Computed values

NbMo3S2Se6 (#156); r2SCAN+D3(BJ) (remark: without LO-TO splitting); maximum zone-center phonon frequency (no LO-TO splitting): 431 cm^-1
CdZn2STe2 (#119), -1.5% [001] uniaxial strain; r2SCAN meta-GGA; strain energy: 0.719 meV per atom; uniaxial stress (tension positive): -0.552 GPa
MgZnRb2F6 (Fm-3m); HSE06 hybrid DFT; E_f: -3.04 eV atom⁻¹
InGa3NAs3 (#6); r2SCAN+D3(BJ); E_f: -0.28 eV atom⁻¹
CrFeCoPb (#216); r2SCAN meta-GGA; electronic density of states near the Fermi level (within about 0.2 eV): 1.273 states/eV per atom; average Fermi velocity: 1.748 10⁵ m/s; spin polarization near the Fermi level: -37.49 %; largest atomic spin magnetic moment: 2.255 μB
Cs2PbClI3Br2 (Fmm2); r2SCAN meta-GGA; maximum zone-centre vibrational frequency of the computational cell: 226.2 cm^-1
NbMnAl2 (#44); HSE06 hybrid DFT; calculated E_g: 0.51 eV
Hg3S2Se (#71); vdW-DF3-opt2; E_f: -0.09 eV atom⁻¹
Sr2CdPbTe4 (#10); r2SCAN meta-GGA; volume: 34.8 Å3/atom
CsZnSbCl6 (#149); DFT (PBEsol); CBM effective mass: 1.19 mₑ
Mo3WN2 (Pmm2), +2% uniaxial strain along [001], other dimensions held; r2SCAN meta-GGA (remark: without LO-TO splitting); maximum zone-center phonon frequency (no LO-TO splitting): 552 cm^-1
Fr2AuCl5 (#123); HSE06 hybrid DFT (remark: doubtful: it relaxed to a cell whose proportions differ from the given one's by over 8%); calculated smallest valence-to-conduction band gap at the same k-point: 1.371 eV; modulus of rigidity (Hill average): 3.10 GPa; aggregate Young's modulus Y (VRH): 8.36 GPa; elastic modulus C11: 21.64 GPa; elastic modulus C12: 1.96 GPa; elastic modulus C13: 3.26 GPa